- AlInScN$_{3}$ [Imm2]: PET-OMat-S (machine-learned potential) formation energy -0.86 eV atom⁻¹
- V$_{4}$MnRb$_{2}$O$_{13}$ [I4mm]: PBE+U formation energy -2.23 eV atom⁻¹
- LaAuSn [P63mc]: MACE-MPA-0 (machine-learned potential) formation energy -0.88 eV atom⁻¹
- Sn$_{6}$SSe$_{3}$Te$_{2}$ [C2/m]: r2SCAN formation energy -0.34 eV atom⁻¹
- ordered Mg$_{0.25}$Cd$_{0.125}$Zn$_{0.625}$Se [R3m]: PBE formation energy -0.82 eV atom⁻¹
- AuNaAs [P6$_{3}$/mmc]: PET-MAD-S 1.6 (machine-learned potential) formation energy -0.37 eV atom⁻¹
- AlInCdO$_{4}$ [R3m]: SevenNet-l3i5 (machine-learned potential) formation energy -1.88 eV atom⁻¹
- GaBNAs [Pmn21]: PET-MAD-S 1.6 (machine-learned potential) formation energy -0.31 eV atom⁻¹
- ferroelectric NbLiO$_{3}$, R3c before relaxation: PBEsol (remark: doubtful: it includes the strain energy of another functional's geometry) formation energy -2.55 eV atom⁻¹ [experiment: formation enthalpy = -1338 kJ/mol]
- ordered ZnHf$_{0.5}$Zr$_{0.5}$O$_{3}$ [Fm$\bar{3}$m]: SevenNet-l3i5 (machine-learned potential) formation energy -1.94 eV atom⁻¹
- Sn2ZrS6 [P-3m1]: PET-OMat-S+D3(BJ) (machine-learned potential) formation energy -0.92 eV atom⁻¹
- HgMn$_{6}$Sm$_{12}$ [Im$\bar{3}$]: PBE formation energy 0.10 eV atom⁻¹
- AlW [Cmmm]: PET-OMAD-S (machine-learned potential) formation energy 0.03 eV atom⁻¹
- NbHfC$_{2}$ [C2/c]: PBE formation energy -0.83 eV atom⁻¹
- TiSiC$_{2}$ [P6$_{3}$mc]: WC (remark: doubtful: it includes the strain energy of another functional's geometry) formation energy -0.13 eV atom⁻¹
- V$_{3}$Ga$_{3}$N$_{8}$ [P$\bar{6}$]: r2SCAN formation energy -0.63 eV atom⁻¹
- HfZrGe2O8 [I-4]: PBEsol formation energy -2.70 eV atom⁻¹
- Ge4S3Te [R-3m]: r2SCAN+rVV10 (remark: doubtful: it includes the strain energy of another functional's geometry) formation energy -0.15 eV atom⁻¹
- ordered Ti$_{0.75}$Zr$_{0.25}$N [C2/m]: PET-MAD-S 1.6 (machine-learned potential) formation energy -1.95 eV atom⁻¹
- Ti$_{2}$V$_{2}$Si$_{3}$Pd [Pmmm]: PBE formation energy -0.47 eV atom⁻¹
- PbSnSi$_{2}$O$_{8}$ [Imm2]: MACE-MPA-0+D3(BJ) (machine-learned potential) formation energy -2.03 eV atom⁻¹
- Nb$_{2}$PbCaO$_{6}$ [P4/mmm]: MACE-MPA-0 (machine-learned potential) formation energy -2.46 eV atom⁻¹
- Ba$_{3}$BPO$_{7}$ [P6$_{3}$mc]: PBE formation energy -2.81 eV atom⁻¹
- CSiO$_{4}$ [C222$_{1}$]: PBEsol formation energy -1.92 eV atom⁻¹
- Pt$_{2}$BaTe$_{3}$ [P4$_{1}$2$_{1}$2]: PBE formation energy -0.78 eV atom⁻¹
- WZrSnSe$_{6}$ [P3m1]: rev-vdW-DF2 formation energy -0.59 eV atom⁻¹
- kappa-Fe3AlC [Pm-3m]: PBE formation energy -0.15 eV atom⁻¹
- AlSc$_{2}$YN$_{4}$ [I4/mmm]: PBE formation energy -1.53 eV atom⁻¹
- Ca$_{2}$N [R$\bar{3}$m]: LDA formation energy -1.22 eV atom⁻¹
- Pb3ZrSn2O9 [P4/mmm]: LDA formation energy -2.07 eV atom⁻¹
- ordered Sn$_{0.5}$Si$_{0.5}$SSe [P2/m]: rev-vdW-DF2 formation energy -0.38 eV atom⁻¹
- ZnCl2 [Pnnm]: rSCAN (remark: doubtful: it includes the strain energy of another functional's geometry) formation energy -1.28 eV atom⁻¹ [experiment: ZnCl2 (phase not stated): formation enthalpy = -415.89 kJ/mol, or -1.4368 eV/atom (298 K)]